{"formula": "La2I5Br", "sg": "Amm2", "xc": "r2SCAN+D3(BJ)", "average electron effective mass [m_e]": 1.53}
{"formula": "Ga3BP4", "sg": "P-4m2, tetragonal", "xc": "DFT-r2SCAN", "average electron effective mass [m_e]": 0.35}
{"formula": "SnBaSeO6", "sg": "P312, trigonal", "xc": "DFT-PBEsol", "average electron effective mass [m_e]": 0.51}
{"formula": "RhKO2", "sg": "R3m, rhombohedral", "xc": "TASK", "average electron effective mass [m_e]": 1.80}
{"formula": "copper germanium sulfide", "sg": "Cmc21, orthorhombic", "xc": "EV93", "average electron effective mass [m_e]": 0.18}
{"formula": "Rb4HI3", "sg": "Cmmm, orthorhombic", "xc": "DFT-r2SCAN", "remark": "doubtful", "average electron effective mass [m_e]": 0.95}
{"formula": "Ga2AlSb2As", "sg": "Imm2", "xc": "DFT-HSE06", "remark": "doubtful", "average electron effective mass [m_e]": 0.07}
{"formula": "BiMgBaF", "sg": "P4/nmm, tetragonal", "xc": "DFT-r2SCAN", "average electron effective mass [m_e]": 0.34}
{"formula": "CaLaAgSeTe2", "sg": "Cmcm", "xc": "DFT-PBEsol", "remark": "doubtful: two programs disagree under PBEsol", "average electron effective mass [m_e]": 0.77}
{"formula": "AlGaBaTe4", "sg": "P4/nbm, tetragonal", "xc": "MS1", "average electron effective mass [m_e]": 0.29}
{"formula": "NbAgKRbO4", "sg": "I-4, tetragonal", "xc": "DFT-r2SCAN", "average electron effective mass [m_e]": 0.66}
{"formula": "ordered Mg0.2Cd0.2Zn0.6Te", "sg": "R3m, rhombohedral", "xc": "vdW-DF-cx", "average electron effective mass [m_e]": 0.09}